Calculated properties

isolated slab with 2 metal-atom layers built from bulk ferroelectric Pca21 HfO₂ in the (001) orientation, polar axis [001], H₂O-covered surfaces (2 H₂O/26 Å² each); r²SCAN on r²SCAN+rVV10 geometries (remark: not checked against measurements); energy of the crystal that it was cut from relative to the bulk monoclinic (P21/c) phase 61.7 meV per cation
vacuum-separated Hf₀.₅Zr₀.₅O₂ (101) slab containing 8 cation planes and constructed from the nonpolar orthorhombic structure (space group Pbcn), indexed with a = 4.9 Å, b = 5.7 Å, c = 5.2 Å, alternating Hf/Zr layers, coverage of 2 H₂O per 41 Å² surface cell on each side; one-shot HSE06 on r²SCAN+rVV10 orbitals and geometries (remark: not checked against measurements); energy of the crystal that it was cut from relative to the bulk monoclinic (P21/c) phase 82.2 meV per cation